am-InGaZnO4, Zn atom (neighbours O at 1.89, 1.95 and 1.99 Å; nearest metal Zn at 2.89 Å; 2.05 Å from the defect) at an O vacancy holding one H (charge 0; as H on metal; the missing O was bonded to 1 In, 1 Ga and 1 Zn; nearest metals In at 1.9 Å, Zn at 2.0 Å, Ga at 2.3 Å, In at 2.8 Å and In at 3.5 Å) by DFT (r2SCAN) (remark: a learned potential made the glass; it may ionize in a larger cell; this form is never the stable one in HSE06) => spin-up minus spin-down s-electron count in the atomic PAW sphere 0.031 electrons, spin-up minus spin-down p occupancy of the atom's PAW sphere 0.028 electrons, d-orbital spin population in the atom's PAW sphere 0.013 electrons
amorphous phase of In-Ga-Zn-O with 1:2:1 cation stoichiometry, Ga atom (neighbours O at 1.83, 1.85, 1.85 and 1.85 Å; nearest metal In at 2.99 Å; 2.72 Å from the defect) at interstitial H (charge 0; as H on metal; nearest metals Zn at 1.9 Å, Ga at 2.7 Å, Ga at 3.0 Å, Ga at 3.2 Å and Zn at 3.4 Å) by HSE06 on r²SCAN geometries (remark: a learned potential made the glass; the structure isn't a minimum in HSE06; this form is never the stable one in HSE06) => spin-up minus spin-down s-electron count in the atomic PAW sphere -0.001 electrons, spin-up minus spin-down p occupancy of the atom's PAW sphere -0.002 electrons, d-orbital spin population in the atom's PAW sphere 0.001 electrons
amorphous phase of In-Ga-Zn-O with 5:1:6 cation stoichiometry, Zn atom (neighbours O at 1.90, 1.92 and 1.94 Å; nearest metal Ga at 2.69 Å; 5.12 Å from the defect) at an O vacancy holding one H (charge 0; as H on metal; the missing O was bonded to 3 In and 1 Ga; nearest metals In at 2.2 Å, Ga at 2.5 Å, In at 2.7 Å, In at 2.9 Å and Zn at 3.4 Å) by DFT (r2SCAN) (remark: a learned potential made the glass; it may ionize in a larger cell; this form is never the stable one in HSE06) => spin-up minus spin-down s-electron count in the atomic PAW sphere 0.031 electrons, spin-up minus spin-down p occupancy of the atom's PAW sphere 0.048 electrons, d-orbital spin population in the atom's PAW sphere 0.019 electrons
amorphous gallium zinc oxide with an atomic Ga:Zn ratio of 1:1, Ga atom (neighbours O at 1.82, 1.91 and 1.99 Å; nearest metal Zn at 2.81 Å; 2.94 Å from the defect) with the most spin in its sphere at an O vacancy holding one H (charge 0; as H on metal; the missing O was bonded to 2 Ga and 1 Zn; nearest metals Ga at 1.8 Å, Zn at 2.0 Å, Ga at 2.9 Å, Zn at 3.0 Å and Zn at 3.1 Å) by HSE06 on r²SCAN geometries (remark: a learned potential made the glass; this form is never the stable one in HSE06) => spin-up minus spin-down s-electron count in the atomic PAW sphere 0.124 electrons, spin-up minus spin-down p occupancy of the atom's PAW sphere 0.111 electrons, d-orbital spin population in the atom's PAW sphere 0.010 electrons
amorphous indium gallium oxide with an atomic In:Ga ratio of 1:5, O atom (neighbours Ga at 1.88 Å (which has 4 O), Ga at 1.98 Å (5 O), Ga at 2.10 Å (5 O), Ga at 2.23 Å (6 O); H at 2.25 Å; 2.25 Å from the defect) at interstitial H (charge 0; as H on metal; nearest metals Ga at 2.1 Å, Ga at 2.2 Å, Ga at 2.9 Å, Ga at 2.9 Å and In at 3.1 Å) by LAK on r²SCAN geometries (remark: a learned potential made the glass; the structure isn't a minimum in HSE06; this form is never the stable one in HSE06) => spin-up minus spin-down s-electron count in the atomic PAW sphere 0.004 electrons, spin-up minus spin-down p occupancy of the atom's PAW sphere 0.072 electrons
amorphous phase of In-Ga-Zn-O with 3:1:2 cation stoichiometry, O atom (neighbours Zn at 1.95 Å (which has 4 O), Zn at 2.00 Å (4 O), In at 2.14 Å (3 O), In at 2.25 Å (6 O); 3.32 Å from the defect) at an O vacancy (charge +1; the missing O was bonded to 1 In, 1 Ga and 2 Zn; nearest metals In at 1.8 Å, Zn at 2.2 Å, Zn at 2.6 Å, Ga at 3.0 Å and Ga at 3.6 Å) by HSE06 on r²SCAN geometries (remark: a learned potential made the glass; this form is never the stable one in HSE06) => spin-up minus spin-down s-electron count in the atomic PAW sphere 0.006 electrons, spin-up minus spin-down p occupancy of the atom's PAW sphere 0.051 electrons
amorphous In-Ga-Zn oxide (In:Ga:Zn = 4:2:3), O atom (neighbours Ga at 1.82 Å (which has 3 O), Zn at 1.93 Å (4 O), Zn at 1.93 Å (4 O); 2.76 Å from the defect) at an O vacancy (charge +1; the missing O was bonded to 1 In, 1 Ga and 1 Zn; nearest metals Ga at 1.7 Å, In at 2.3 Å, Zn at 2.4 Å, In at 2.9 Å and Zn at 3.2 Å) by HSE06 on r²SCAN geometries (remark: a learned potential made the glass; it may ionize in a larger cell; this form is never the stable one in HSE06) => spin-up minus spin-down s-electron count in the atomic PAW sphere 0.008 electrons, spin-up minus spin-down p occupancy of the atom's PAW sphere 0.044 electrons
amorphous phase of In-Ga-Zn-O with 1:1:2 cation stoichiometry, H atom (neighbours Ga at 1.61 Å (which has 3 O); nearest O at 2.63 and 2.90 Å) at an O vacancy holding one H (charge 0; as H on metal; the missing O was bonded to 1 In, 1 Ga and 2 Zn; nearest metals Ga at 1.8 Å, Zn at 2.3 Å, In at 2.5 Å, Zn at 2.5 Å and Ga at 3.4 Å) by DFT (r2SCAN) (remark: a learned potential made the glass; this form is never the stable one in HSE06) => spin-up minus spin-down s-electron count in the atomic PAW sphere 0.011 electrons
amorphous In-Ga oxide (In:Ga = 1:1), In atom (neighbours O at 2.03, 2.07, 2.08 and 2.12 Å; nearest metal In at 3.25 Å; 2.13 Å from the defect) at an O vacancy (charge +1; the missing O was bonded to 3 In and 1 Ga; nearest metals In at 1.9 Å, In at 2.1 Å, Ga at 2.4 Å, In at 2.6 Å and In at 3.8 Å) by LAK on r²SCAN geometries (remark: a learned potential made the glass; this form is never the stable one in HSE06) => spin-up minus spin-down s-electron count in the atomic PAW sphere 0.010 electrons, spin-up minus spin-down p occupancy of the atom's PAW sphere 0.011 electrons, d-orbital spin population in the atom's PAW sphere 0.010 electrons
amorphous In-Ga-Zn oxide (In:Ga:Zn = 2:1:2), In atom (neighbours O at 2.09, 2.18, 2.20, 2.20 and 2.22 Å; nearest metal Zn at 3.05 Å; 4.85 Å from the defect) at an O vacancy (charge +1; the missing O was bonded to 2 In and 2 Zn; nearest metals Zn at 1.8 Å, Zn at 1.9 Å, In at 2.2 Å, In at 2.6 Å and Ga at 3.3 Å) by DFT (r2SCAN) (remark: a learned potential made the glass; it may ionize in a larger cell; this form is never the stable one in HSE06) => spin-up minus spin-down s-electron count in the atomic PAW sphere 0.003 electrons, spin-up minus spin-down p occupancy of the atom's PAW sphere 0.000 electrons, d-orbital spin population in the atom's PAW sphere 0.000 electrons
amorphous indium gallium oxide with an atomic In:Ga ratio of 1:2, Ga atom (neighbours O at 1.83, 1.93, 1.93 and 2.21 Å; H at 1.61 Å; nearest metal Ga at 3.03 Å; 1.61 Å from the defect) at an O vacancy holding one H (charge 0; as H on metal; the missing O was bonded to 1 In and 3 Ga; nearest metals Ga at 2.1 Å, In at 2.1 Å, Ga at 2.3 Å, Ga at 2.4 Å and Ga at 3.3 Å) by HSE06 on r²SCAN geometries (remark: a learned potential made the glass; this form is never the stable one in HSE06) => spin-up minus spin-down s-electron count in the atomic PAW sphere 0.039 electrons, spin-up minus spin-down p occupancy of the atom's PAW sphere 0.040 electrons, d-orbital spin population in the atom's PAW sphere 0.004 electrons
amorphous Ga2O3, Ga atom (neighbours O at 1.89, 1.94, 1.99 and 2.04 Å; nearest metal Ga at 2.94 Å; 2.64 Å from the defect) with the most spin in its sphere at an O vacancy holding one H (charge 0; as H on metal; the missing O was bonded to 3 Ga; nearest metals Ga at 1.8 Å, Ga at 2.0 Å, Ga at 2.6 Å, Ga at 2.7 Å and Ga at 3.0 Å) by LAK on r²SCAN geometries (remark: a learned potential made the glass; it may ionize in a larger cell; this form is never the stable one in HSE06) => spin-up minus spin-down s-electron count in the atomic PAW sphere 0.140 electrons, spin-up minus spin-down p occupancy of the atom's PAW sphere 0.071 electrons, d-orbital spin population in the atom's PAW sphere 0.005 electrons
amorphous indium zinc oxide with an atomic In:Zn ratio of 1:2, O atom (neighbours Zn at 1.92 Å (which has 4 O), In at 2.06 Å (4 O), In at 2.16 Å (6 O), Zn at 2.22 Å (5 O); 2.39 Å from the defect) at interstitial H (charge 0; as H on metal; nearest metals Zn at 1.7 Å, In at 2.0 Å, Zn at 2.3 Å, In at 2.8 Å and In at 2.9 Å) by HSE06 on r²SCAN geometries (remark: a learned potential made the glass; the structure isn't a minimum in HSE06; this form is never the stable one in HSE06) => spin-up minus spin-down s-electron count in the atomic PAW sphere 0.003 electrons, spin-up minus spin-down p occupancy of the atom's PAW sphere 0.110 electrons
amorphous phase of In-Ga-Zn-O with 3:1:1 cation stoichiometry, In atom (neighbours O at 2.11, 2.16, 2.25, 2.26, 2.35 and 2.36 Å; nearest metal In at 3.04 Å; 4.06 Å from the defect) at an O vacancy (charge +1; the missing O was bonded to 3 In; nearest metals In at 2.1 Å, In at 2.1 Å, In at 2.1 Å, Ga at 3.5 Å and In at 3.8 Å) by DFT (r2SCAN) (remark: a learned potential made the glass; this form is never the stable one in HSE06) => spin-up minus spin-down s-electron count in the atomic PAW sphere 0.002 electrons, spin-up minus spin-down p occupancy of the atom's PAW sphere 0.001 electrons, d-orbital spin population in the atom's PAW sphere 0.000 electrons
amorphous In-Ga oxide (In:Ga = 2:1), In atom (neighbours O at 2.08, 2.08, 2.14, 2.23 and 2.24 Å; nearest metal Ga at 2.93 Å; 4.87 Å from the defect) at an O vacancy (charge +1; the missing O was bonded to 4 In; nearest metals In at 2.1 Å, In at 2.2 Å, In at 2.3 Å, In at 2.7 Å and Ga at 3.6 Å) by HSE06 on r²SCAN geometries (remark: a learned potential made the glass; this form is never the stable one in HSE06) => spin-up minus spin-down s-electron count in the atomic PAW sphere 0.003 electrons, spin-up minus spin-down p occupancy of the atom's PAW sphere 0.002 electrons, d-orbital spin population in the atom's PAW sphere 0.000 electrons
amorphous gallium zinc oxide with an atomic Ga:Zn ratio of 1:2, O atom (neighbours Ga at 1.87 Å (which has 3 O), Zn at 1.94 Å (4 O), Zn at 1.98 Å (4 O), Zn at 2.21 Å (4 O); 3.04 Å from the defect) at an O vacancy (charge +1; the missing O was bonded to 2 Ga and 1 Zn; nearest metals Ga at 1.7 Å, Zn at 1.9 Å, Zn at 2.5 Å, Ga at 3.2 Å and Zn at 3.6 Å) by LAK on r²SCAN geometries (remark: a learned potential made the glass; this form is never the stable one in HSE06) => spin-up minus spin-down s-electron count in the atomic PAW sphere 0.005 electrons, spin-up minus spin-down p occupancy of the atom's PAW sphere 0.052 electrons